Computed values

We ran r2SCAN + T-matrix and Boltzmann transport on boron-site beryllium in cubic BAs (space group F-43m) (q = -1, n_def = 1 × 10²⁰ cm⁻³, no scattering by free carriers) (remark: this method missed its lab check on dopants that give free carriers) and found that its ⟨τph-def⁻¹⟩ at 1.5 THz (mass difference only) is 0.00013 ns⁻¹, its ⟨τph-def⁻¹⟩ at 2 THz (mass difference only) is 0.00041 ns⁻¹, its ⟨τph-def⁻¹⟩ at 3 THz (mass difference only) is 0.0023 ns⁻¹, its ⟨τph-def⁻¹⟩ at 4 THz (mass difference only) is 0.010 ns⁻¹, its ⟨τph-def⁻¹⟩ at 6 THz (mass difference only) is 0.034 ns⁻¹ and its ⟨τph-def⁻¹⟩ at 8 THz (mass difference only) is 0.0070 ns⁻¹. We ran r2SCAN with semicore states on an O atom (bonded to 2 In and 1 Ga at 1.86 to 2.14 Å) in amorphous In-Ga-O with In:Ga = 3:1 (sample 2, generated by quenching, no defect introduced) (remark: such values missed their lab check; a learned potential made the glass) and found that its C_Q(¹⁷O) is 4.56 MHz. We ran B2GP-PLYP-D3(BJ)//ωB97X-D3(BJ) on the gas-phase dissociative electron attachment e⁻ + NiCp(OH) → NiCp⁻ + OH (remark: not checked against measurements; a ground state's spin is unsure) and found that its thermochemical threshold at 0 K is 2.78 eV. When the band of the antisymmetric Si-O stretch of O bonded to two Si (one mode per cell) at the reacting site after the step O-H* + SiH2I2 → O-SiH2I* + HI on hydroxylated α-cristobalite SiO2(101) (single silanols, 4.9 OH/nm²) (supercell cross-section 1.6 nm²) is calculated with DFT-PBEsol (remark: the product may have lower forms), the d_avg of the bonds involved in the stretching mode is 1.621 Å. When the Sn + Pb system (two neutral atoms in free space) (energies in the center-of-mass system, collision at zero impact parameter, lowest state found) is calculated with scalar-relativistic PBE0 (remark: not checked against measurements), the classical turning point at 300 eV is 1.038 Å, the classical turning point at 1000 eV is 0.777 Å and the classical turning point at 3000 eV is 0.571 Å. We ran LAK + Landauer transport on the Σ57 (227)[1-10] symmetric tilt grain boundary in fcc Rh (remark: the same calculation in r2SCAN missed its lab check; may include another fault beside the boundary) and found that its specific resistance (resistance × area) is 0.316 fΩ m², its electron reflection coefficient R (mean) is 43.0 % and its Landauer conductance per unit area is 1.362 ×10¹⁵ S/m². When HfCl4 on non-crystalline Si3N4 with surface densities of 4.3 NH2 and 4.3 NH per nm² (undissociated, 0.86 molecules/nm²) is calculated with r2SCAN+rVV10 (remark: one small patch, and a learned potential made the glass; the surface is metastable, as it has a lower form), the Bader charge on the adsorbate (net, positive for electron loss) is -0.20 e and the adsorbate-induced shift of the vacuum level is 1.71 eV. We ran DD-RSH-CAM on tungsten-site magnesium in 2H-WSe2 (space group P63/mmc) and found that its (0/1-) level relative to the valence band maximum is 0.34 eV, its (0/1-) level's depth below the conduction band minimum is 1.17 eV, its (1-/2-) level relative to the valence band maximum is 1.10 eV and its (1-/2-) level's depth below the conduction band minimum is 0.41 eV. We ran r2SCAN+rVV10 on the reaction ZnEt* → Zn* + Et* (further dissociation; following ZnEt2 → ZnEt* + Et*; the grafted Zn is bonded to three Mo of the surface) on bare Mo(110) (1.12 nm² cell) (remark: not checked against measurements) and found that its E_act is 0.25 eV and its reverse reaction barrier is 0.72 eV. When the second intermediate in the aqueous cleavage of the Si-O bond of Si(OSiH3)2F-OSiH3 (a cluster model of SiO2) by HF with acetic acid (3 further explicit waters, etchant at 1 mol/L, its parts already together, associative path; at this point: adduct) is calculated with ωB97M-V/SMD//B3LYP-D4, the Si-O WBO (bond to leaving group) is 0.39, the IAO partial charge of the central Si is 1.97 e and the q_IAO(leaving O) is -0.85 e. When the reaction Zn(hfac)* → Zn* + hfac* on Ir(111) (hfac: hexafluoroacetylacetonate) is calculated with RPBE//rev-vdW-DF2 (remark: this method puts whole depositions too far uphill), the ΔrE for separately adsorbed species is 0.62 eV. When the reaction SiCl3N(CH3)2(a) → SiCl2N(CH3)2(a) + Cl(a) on RhSi(011) in the MnP structure with Si termination (axes b < a < c) is calculated with harmonic transition-state theory on rev-vdW-DF2 (remark: this method missed its lab check on barriers), the 200 °C forward rate constant, log10(k/s⁻¹) is 7.8, the 300 °C forward rate constant, log10(k/s⁻¹) is 8.6, the 400 °C forward rate constant, log10(k/s⁻¹) is 9.2, the log10 of the reverse rate constant in s⁻¹ at 300 °C, per site at unit coverages is -5.5 and the log10 of the reaction probability per gas-surface collision at 300 °C is -1.7. We ran RPBE on the coincidence interface of Cu(111) with bcc Ta(110) (14:10 coincidence cell, rotation angle 10.2°, Ta strained by 3.1% and -2.7%) (remark: not checked against measurements; an idealized interface) and found that its W_sep for cleavage within the Cu, interfacial Cu layer left on the interface is 2.19 J/m2. We ran ωB97M(2)//PBE0-D3(BJ) on the gas-phase reaction [La(NHMe)3]2 → 2 La(NHMe)3 (remark: not checked against measurements) and found that its ΔH_298K of dissociation is 203.4 kJ/mol. We ran optB88-vdW//r2SCAN+rVV10 on the reaction [C4H10O3P]* + Ru(tmm)(CO)3 → [C4H10O3P]Ru(tmm)(CO)2* + CO (Ru(tmm)(CO)3 = tricarbonyl(trimethylenemethane)ruthenium) at a full inhibitor layer of butylphosphonic acid (bound by BuPO3H2 → PC4H10O3* + ½ H2; 5.6 per nm²), less one molecule per cell, on bare TiN(100) (1.78 nm² cell) (remark: not checked against measurements; from a constrained structure, not a true saddle) and found that its apparent activation energy relative to the separated reactants is 3.42 eV and its activation barrier from the adsorbed state is 4.11 eV. We ran CCSD(T)//ωB97X-D3(BJ) on the gas-phase dissociation BF3(OMe2) → BF2(OMe2) + F (remark: not checked against measurements) and found that its bond strength (BDE, 0 K) is 7.45 eV. When magnesium in an interstitial position in bixbyite In2O3 (q = +2, n_def = 1 × 10²⁰ cm⁻³, no scattering by free carriers) is calculated with PBEsol (partly with r2SCAN force constants) + T-matrix and Boltzmann transport (remark: the same calculation in r2SCAN missed its lab check on dopants that give free carriers; the defect's scattering is probably a little low), the relative reduction in κph (300 K) is 14 % and the 300 K thermal resistivity rise due to defects is 13 m K/kW. We ran ωB97M-V//ωB97X-D3(BJ) on gaseous Si3Cl8 (name: octachlorotrisilane) and found that its Cl 3p character of the vertically ionized orbital is 56 %, its Si 3p character of the vertically ionized orbital is 30 %, its Si 3s character of the vertically ionized orbital is 7 %, its fraction of the vertically ionized orbital outside the occupied free-atom shells is 6 % and its r_rms of the orbital vacated on vertical ionisation is 2.6 Å. We ran dielectric-dependent range-separated hybrid r2SCAN on N_S defect in a free-standing GaS monolayer and found that its most stable charge state for EF at midgap is -1 e, its most positive stable charge state is 1 e and its q_min (stable charge states) is -1 e. We ran HSE06 on r2SCAN+rVV10 geometries on wurtzite GaN with In on 16.7% of the cation sites ((0001) film at +2% biaxial strain, one quasi-random Ga40In8N48 cell) (remark: this method missed its lab check) and found that its computed energy band gap (counting any defect levels) is 2.44 eV. When Al(CH3CH(CH2)CH3)Cl2 adsorbed on Al/Ni-terminated NiAl(110) is calculated with detailed balance with unit sticking on r2SCAN+rVV10//rev-vdW-DF2 (remark: the same calculation in rev-vdW-DF2 missed its lab check on binding energies), the log10(kd/s⁻¹) for desorption at 200 °C is -1.9, the log10(kd/s⁻¹) for desorption at 300 °C is 1.6 and the log10(kd/s⁻¹) for desorption at 400 °C is 4.0. We ran r2SCAN on HSE06 geometries on a complex of hydrogen in an interstitial position and a lattice vacancy in diamond (C) (charge -1, spin 1, about C3v symmetry, nucleus: C with 4 C at 1.49 to 1.55 Å, 1.49 Å from the atom with the most spin, mean of 3 alike) (remark: in a test radical the isotropic part was over 25% off the all-electron value) and found that its isotropic HFCC for ¹³C is -10.3 MHz and its ¹³C anisotropic hyperfine parameter b (A∥ = a + 2b) is 0.67 MHz. We ran r2SCAN+rVV10//rev-vdW-DF2 on TiP-type HfP (space group P63/mmc) (remark: not checked against measurements) and found that its formation energy from the elements (from solid Hf and black phosphorus) is -1.46 eV per atom. We ran RPBE//r2SCAN+rVV10 on the reaction Co(HCOO)* + HCOOH(g) → Co(HCOO)2* + H* (on O) at a top Co atom (originally bonded to 5 O) on bare CoO(100) surface (1.42 nm^2 surface supercell) (remark: not checked against measurements; a structure isn't fully relaxed) and found that its ΔE_rxn for the ligand-uptake step is -0.75 eV. We ran ωB97M-V//ωB97X-D3(BJ) on the gas-phase dissociative electron attachment e⁻ + Zr(NMe2)(OH)3 → Zr(NMe2)(OH)2⁻ + OH (remark: not checked against measurements) and found that its thermochemical threshold at 0 K is 5.18 eV. When a free-standing 0.7 nm thick (10-10) film of Ru (space group P63/mmc) (6 atomic layers, both faces Ru-terminated and cut 0.78 Å above the next layer, with 8.7 N atoms/nm² adsorbed in an ordered layer on the top face) is calculated with DFT (r2SCAN) (remark: magnetic here, unlike the bulk, perhaps spuriously; functionals differ widely on its moments), the DOS at EF per conductor atom is 0.997 states/(eV atom). We ran DFT (r2SCAN) on a free-standing 1.23 nm thick (111) film of CoSi2 (space group Fm-3m) (12 atomic layers, both faces Si-terminated and cut 0.77 Å above the next Co layer, with 8.2 F atoms/nm² adsorbed in an ordered layer on the top face, 300 K, current along [10-1], by projection on atomic spheres) and found that its relative contribution of atomic layer 6 from the top (silicon) to the ballistic conductance is 2.2 %, its relative contribution of atomic layer 7 from the top (silicon) to the ballistic conductance is 2.4 %, its relative contribution of atomic layer 8 from the top (cobalt) to the ballistic conductance is 17.9 %, its relative contribution of atomic layer 9 from the top (silicon) to the ballistic conductance is 2.8 %, its relative contribution of atomic layer 10 from the top (silicon) to the ballistic conductance is 2.9 % and its relative contribution of atomic layer 11 from the top (cobalt) to the ballistic conductance is 27.1 %. When a vacuum-separated HfO2 (010) slab containing 6 cation planes and constructed from the non-centrosymmetric orthorhombic structure (space group Pca2_1) (biaxially strained by +3%, bare surfaces, polar axis [001]) is calculated with r2SCAN+rVV10 (remark: not checked against measurements), the bulk energy difference ΔE (equally strained parent crystal minus unstrained monoclinic P21/c) is 117.7 meV per cation. When an O atom (bonded to C; one of 3 alike) of intact adsorbed Mo(CO)6 on pristine monoclinic ZrO2(-111) (adsorbed at an areal density of 0.75/nm²) is calculated with PBEsol ΔSCF on r2SCAN+rVV10 geometries (remark: its lab check passed, but had no case like this), the BE(O 1s) relative to E_vac of the surface prior to adsorption (single-line experimental calibration) is 538.14 eV and the O 1s BE shift from the substrate signal is 2.80 eV. We ran DFT (r2SCAN) on scandium-site indium in Al3Sc (space group Pm-3m) (remark: not checked against measurements) and found that its defect formation energy of dissolved In, chemical potentials fixed by bulk In and bulk Sc is 3.69 eV. When interstitial Mn in diamond-cubic Ge (space group Fd-3m) (net spin 5 μB at charge +2 and 4 μB at charge +1) is calculated with hybrid DFT (HSE06) (remark: such values missed their lab check), the emission bandwidth at 0 K for electron capture by a center of charge +2 is 0.08 eV and the PL FWHM (0 K, hole capture, initial charge +1) is 0.08 eV. We ran DFT (r2SCAN) on an unsupported 1.17-nm-thick nanosheet with (001) faces, made of MoSi2 (space group I4/mmm) (9 atomic layers, Si termination top and bottom, bulk-truncated d12(Si–Mo) = 1.29 Å, ordered F adatoms (9.7 nm⁻²) on the top face only, 300 K, I ∥ [010]) (remark: not checked against measurements) and found that its width-normalized ballistic conductance at ΔEF = -0.2 eV is 6.01 G₀/nm, its width-normalized ballistic conductance at ΔEF = -0.1 eV is 5.41 G₀/nm, its width-normalized ballistic conductance at ΔEF = +0.1 eV is 5.29 G₀/nm and its width-normalized ballistic conductance at ΔEF = +0.2 eV is 5.38 G₀/nm.